Simulation summary

- A15 Mo3Ge (Pm-3n), (2 2 1) face: r2SCAN meta-GGA γ_surf 2.8 J m-2
- ZnC2O4 (P21/c), (210) surface: r2SCAN meta-GGA γ_surf 0.3 J m-2
- Pt2ZrAl (P63/mmc), (20-21) face: r2SCAN meta-GGA γ_surf 2.1 J m-2
- TiWFe4Al2 (I41/amd), (1 1 0) face, ISPIN = 1: r2SCAN meta-GGA γ_surf 3.2 J m-2
- ZrNb2Cl6 (P-1), (1 1 0) face: r²SCAN+rVV10 γ_surf 0.2 J m-2
- Ca2Pb2MgSnTe6 (C2/m), (001) surface: r²SCAN+rVV10 γ_surf 0.5 J m-2
- K2C2O4·H2O (C2/c), (201) surface: r2SCAN meta-GGA γ_surf 0.2 J m-2
- K4ZnO3 (Cc), (0 0 1) face: r2SCAN meta-GGA γ_surf 0.3 J m-2